Computed values

1. wurtzite GaN (P6$_{3}$mc), Cd–Cd complex (CdGa–CdGa), charge +1, spin 3/2, about C1 symmetry, nucleus: Ga with 4 N at 1.94 to 1.95 Å, 3.85 Å from the atom with the most spin, mean of 2 alike: DFT-HSE06 (remark: the isotropic part lacks core polarization) isotropic ⁶⁹Ga hyperfine coupling a -30.6 MHz, axial ⁶⁹Ga hyperfine coupling b (A∥ = a + 2b) 1.06 MHz
2. zinc-blende GaAs, interstitial Co atom (Co$_\text{i}$), charge +1, spin 1, about Td symmetry, nucleus: Ga with 4 As at 2.41 to 2.49 Å and 1 Co at 2.57 Å, 2.57 Å from the atom with the most spin, mean of 4 alike: r²SCAN on HSE06 geometries (remark: the isotropic part lacks core polarization; in a test radical the isotropic part was over 25% off the all-electron value) isotropic ⁶⁹Ga hyperfine coupling a -1.03 MHz, axial ⁶⁹Ga hyperfine coupling b (A∥ = a + 2b) -1.47 MHz
3. InGaZnO4 (P2/m), W on Ga's site, Ga and Zn ordered in rows, charge +1, spin 1, about Cs symmetry, nucleus: Ga with 5 O at 1.86 to 2.17 Å, 3.36 Å from the atom with the most spin, mean of 2 alike: DD-PBE0 on HSE06 geometries (remark: the isotropic part lacks core polarization) isotropic ⁶⁹Ga hyperfine coupling a 13.7 MHz, axial ⁶⁹Ga hyperfine coupling b (A∥ = a + 2b) 0.59 MHz
4. ZrHfO$_{4}$ (Pc), Ga–W complex (GaHf–WHf), polar orthorhombic phase, Hf and Zr in alternate (001) planes, charge 0, spin 1/2, about C1 symmetry, nucleus: Ga with 6 O at 1.93 to 2.25 Å, part of the defect, 3.71 Å from the atom with the most spin: DFT-HSE06 (remark: the isotropic part lacks core polarization) isotropic ⁶⁹Ga hyperfine coupling a -0.76 MHz, axial ⁶⁹Ga hyperfine coupling b (A∥ = a + 2b) 0.32 MHz
5. cubic GaP, substitutional Ti on the Ga site (TiGa), charge 0, spin 1/2, about D2 symmetry, nucleus: Ga with 4 P at 2.36 Å, 3.87 Å from the atom with the most spin, mean of 4 alike: r²SCAN on HSE06 geometries (remark: the isotropic part lacks core polarization; in a test radical the isotropic part was over 25% off the all-electron value) isotropic ⁶⁹Ga hyperfine coupling a 75.8 MHz, axial ⁶⁹Ga hyperfine coupling b (A∥ = a + 2b) 2.15 MHz
6. β-Ga2O3 (C2/m), Re on Ga's site, charge +3, spin 1/2, on the Ga site with 6 O at a mean 2.00 Å, about Cs symmetry, nucleus: Ga with 6 O at 1.89 to 2.16 Å, 3.17 Å from the atom with the most spin, mean of 2 alike: DFT-HSE06 (remark: the isotropic part lacks core polarization) isotropic ⁶⁹Ga hyperfine coupling a 104 MHz, axial ⁶⁹Ga hyperfine coupling b (A∥ = a + 2b) 4.30 MHz